Simulation summary

orthorhombic SnIn3Ca2 (Pmm2, no. 25) | r2SCAN meta-GGA | Sn 5p orbital occupancy per atom: 3.1 | normalized first moment of the occupied Sn 5p projected density of states about E_F: -2.77 eV
monoclinic Sc3Ag2CsSe6 (C2/m, no. 12) | r2SCAN+rVV10 | Cs 5p orbital occupancy per atom: 6.0 | band center ε_5p − E_VBM of occupied Cs states: -8.72 eV | Ag 4d orbital occupancy per atom: 9.8 | band center ε_4d − E_VBM of occupied Ag states: -3.95 eV | Sc 3d orbital occupancy per atom: 1.7 | Se 4p orbital occupancy per atom: 4.8
triclinic Pu2NaF8 (P-1, no. 2) | r2SCAN+U | Pu 6d orbital occupancy per atom: 1.0 | normalized first moment of the occupied Pu 6d projected density of states about E_F: -6.10 eV | Pu 5f orbital occupancy per atom: 4.8 | normalized first moment of the occupied Pu 5f projected density of states about E_F: -2.21 eV | F 2p orbital occupancy per atom: 5.5 | normalized first moment of the occupied F 2p projected density of states about E_F: -5.10 eV
Sr2Pt4InGa3 (P-4m2) | r2SCAN meta-GGA | Pt 5d orbital occupancy per atom: 9.1 | normalized first moment of the occupied Pt 5d projected density of states about E_F: -3.39 eV | In 5s orbital occupancy per atom: 1.2 | normalized first moment of the occupied In 5s projected density of states about E_F: -5.89 eV | In 5p orbital occupancy per atom: 2.1 | normalized first moment of the occupied In 5p projected density of states about E_F: -3.46 eV
rhombohedral Na3CoN6O12 (R-3, no. 148) | r2SCAN+U | Co 3d orbital occupancy per atom: 7.5 | band center ε_3d − E_VBM of occupied Co states: -1.88 eV | N 2p orbital occupancy per atom: 2.6 | band center ε_2p − E_VBM of occupied N states: -7.08 eV | O 2p orbital occupancy per atom: 4.5 | band center ε_2p − E_VBM of occupied O states: -3.56 eV
monoclinic Zn2MgBa2 (C2/c, no. 15) | r2SCAN meta-GGA | Ba 5p orbital occupancy per atom: 6.0 | normalized first moment of the occupied Ba 5p projected density of states about E_F: -14.17 eV | Zn 3d orbital occupancy per atom: 10 | normalized first moment of the occupied Zn 3d projected density of states about E_F: -7.29 eV
orthorhombic SnAu6Mg5 (Cmmm, no. 65) | r2SCAN meta-GGA | Au 5d orbital occupancy per atom: 9.8 | normalized first moment of the occupied Au 5d projected density of states about E_F: -5.12 eV | Sn 5s orbital occupancy per atom: 1.7 | normalized first moment of the occupied Sn 5s projected density of states about E_F: -7.63 eV | Sn 5p orbital occupancy per atom: 3.4 | normalized first moment of the occupied Sn 5p projected density of states about E_F: -3.86 eV
monoclinic K2TeSe4 (C2/m, no. 12) | r2SCAN+rVV10 | Se 4p orbital occupancy per atom: 4.5 | band center ε_4p − E_VBM of occupied Se states: -2.67 eV
rhombohedral Al8SrBa3 (R3m, no. 160) | r2SCAN meta-GGA | Ba 5p orbital occupancy per atom: 5.9 | normalized first moment of the occupied Ba 5p projected density of states about E_F: -13.55 eV | Al 3p orbital occupancy per atom: 2.5 | normalized first moment of the occupied Al 3p projected density of states about E_F: -2.34 eV
trigonal Ga2Au2ScSr (P-3m1, no. 164) | r2SCAN meta-GGA | Sc 3d orbital occupancy per atom: 1.9 | normalized first moment of the occupied Sc 3d projected density of states about E_F: -2.23 eV | Au 5d orbital occupancy per atom: 9.6 | normalized first moment of the occupied Au 5d projected density of states about E_F: -5.06 eV | Ga 4s orbital occupancy per atom: 1.4 | normalized first moment of the occupied Ga 4s projected density of states about E_F: -6.41 eV
CsRbGd2S4 (P-6m2) | r2SCAN+rVV10 | Cs 5p orbital occupancy per atom: 5.9 | band center ε_5p − E_VBM of occupied Cs states: -7.86 eV | Rb 4p orbital occupancy per atom: 6.0 | band center ε_4p − E_VBM of occupied Rb states: -10.03 eV | Gd 5d orbital occupancy per atom: 1.8 | Gd 4f orbital occupancy per atom: 7.1
orthorhombic Sn5Ag4Ba2 (Immm, no. 71) | r2SCAN meta-GGA | Sn 5p orbital occupancy per atom: 3.1 | normalized first moment of the occupied Sn 5p projected density of states about E_F: -2.64 eV